First-principles data

[HSE06] Cs2RbFeF6 (space group Fm-3m), (110) surface, 13.0 Å film: mean nearest-neighbour distance = 2.231 angstrom, film thickness t from the outermost nuclear positions = 12.03 angstrom, minimum nearest-neighbour distance = 1.891 angstrom
[r2SCAN] CsHSe (space group P2₁/m): ΔEf = -0.85 eV atom⁻¹; vs lab value: CsHSe (Pm-3m): formation enthalpy -36.7 kcal/mol (298 K)
[HSE06] SrPb₂Te₂Se (space group C2): CBM effective mass = 0.20 m_e
[PBEsol] CaY₂As₂ (space group P4/mbm): bulk modulus K = 71 GPa
[LDA] CoPtSe₄ (space group P2/m), 2D form, 2-layer stack: work function φ = 5.65 eV
[PBEsol] Ta2NiSi2 (space group C2/m), (100) surface, 8.3 Å film: surface energy per unit area = 3.07 J/m^2
[N12] HfZrNb₂Sn₂ (space group I4mm), neutral V_Hf, 30 atoms per supercell: density of electronic states g(E) within roughly 0.4 eV on either side of the Fermi level = 0.729 states/eV per atom
[EV93] Pb5CdS6 (space group C2/m), (100) surface, 10.1 Å film: ionisation energy = 4.98 eV